a (11-23) ruthenium grain boundary (form 2) containing an interstitial oxygen impurity at position 1 was studied in r2SCAN (CP2K, on a learned potential's structure, mesh ang: 28, transmission mesh ang: 130), where its specific resistance equals 0.716 fΩ m².
a GB in Ru with boundary plane (10-14) was studied in LDA (CP2K, on a learned potential's structure, mesh ang: 28, transmission mesh ang: 130), where its specific resistance equals 0.606 fΩ m².